Computed values

CH₃Cl₃Sn in Pnma, at p = 2 GPa; rVV10; electron band mass 0.63 m_e
SrCuSeF in P4/nmm; r2SCAN+D3(BJ); electron band mass 0.29 m_e
strontium calcium hafnium oxide SrCaHf₂O₆ in Pmn2₁; DFT-PBEsol; electron band mass 0.77 m_e
C₃₀H₁₈ in P2₁/c, at p = 4 GPa; DFT (LDA); electron band mass 1.54 m_e
CaBiSe₂Br in C2/m; GLLB-SC; electron band mass 0.35 m_e
lithium silver fluoride Li₂AgF₃ in P3̄m1, at p = 3 GPa; DFT-r2SCAN; electron band mass 1.22 m_e
C₁₈H₁₀Br₂N₂ in P2₁/c; HISS (remark: doubtful); electron band mass 3.09 m_e
rubidium tantalum telluride Rb₃TaTe₄ in I4̄3m; DFT-HSE06; electron band mass 0.80 m_e